Calculated properties

LDA run on MoSSe (space group P-6m2, No. 187), uniaxial strain ∥ [0001]: +1%, transverse dimensions constant finished: total energy per atom referenced to zero strain = 0.214 meV/atom, axial stress under uniaxial loading (tensile positive) = 0.481 GPa
r²SCAN+rVV10 run on ZnO (zinc(II) oxide) (space group P63/mmc, No. 194) (remark: doubtful: it includes the strain energy of another functional's geometry) finished: energy relative to wurtzite = 306.2 meV/atom
MACE-MPA-0 (machine-learned potential) run on SnAu2Ag (space group F-43m, No. 216) finished: lowest zone-centre optic mode frequency (negative when imaginary) = 72.98 cm⁻¹
GW (G₀W₀@PBE) run on B2 NaCl (space group Pm-3m) finished: theoretical E_gap = 6.57 eV [experimental value: NaCl (Fm-3m): band gap 8.9 eV]
PBEsol run on ordered In0.5Ga0.5Sb (space group P3m1, No. 156), (0001) plane strained biaxially by +2% finished: a = 4.531 Å, lattice constant c = 7.262 Å, crystallographic density Dx = 5.504 g/cm^3, mean NN distance = 2.714 Å, smallest first-neighbour distance of indium = 2.796 Å, longest In–neighbour distance in the first coordination sphere = 2.821 Å
PBEsol run on Al2Ga2PAs3 (space group P-4m2, No. 115), (001) biaxial strain, ε∥ = +1%, ε⊥ = 0 finished: harmonic average of the effective mass of holes over crystal directions = 0.175 m_0, total energy per atom referenced to zero strain = 2.293 meV/atom, average in-plane normal stress (+ tensile, − compressive) = 1.622 GPa
GFN1-xTB (tight binding) run on ordered WS1.75Se0.25 (space group P3m1, No. 156), +2.4% axial strain in the [1-100] direction finished: total energy per atom referenced to zero strain = 5.661 meV/atom, axial stress under uniaxial loading (tensile positive) = 4.282 GPa
SevenNet-0 (machine-learned potential) run on SnNiAg2 (space group Pmmn, No. 59) finished: heat of formation = 0.03 eV atom⁻¹
PBEsol run on NbHfSr2O6 (space group P4/mmm, No. 123), with the lattice vectors of Ba2HfNbO6 finished: elastic stiffness c33 = 302.9 GPa, elastic stiffness c44 = 64.33 GPa
rev-vdW-DF2 run on MoHfSe3Te (space group P3m1, No. 156), (0001) plane strained biaxially by +3% finished: a = 3.585 Å, lattice constant c = 13.20 Å, crystallographic density Dx = 7.223 g/cm^3, mean NN distance = 2.667 Å, smallest first-neighbour distance of hafnium = 2.636 Å, longest Hf–neighbour distance in the first coordination sphere = 2.898 Å
PBEsol run on Ga2In2As3Sb (space group Cm, No. 8), (001) plane strained biaxially by -3% finished: a = 13.56 Å, cell length b = 4.095 Å, lattice constant c = 7.538 Å, crystallographic density Dx = 5.741 g/cm^3, mean NN distance = 2.500 Å, smallest first-neighbour distance of indium = 2.596 Å
MACE-MPA-0 (machine-learned potential) run on CuNi6Co (space group P4/mmm, No. 123) finished: Voigt–Reuss–Hill shear modulus = 94.16 GPa, modulus of elasticity (Hill average) = 243.7 GPa, elastic stiffness c11 = 276.6 GPa, elastic stiffness c12 = 154.9 GPa, elastic stiffness c13 = 159.8 GPa, elastic stiffness c33 = 273.8 GPa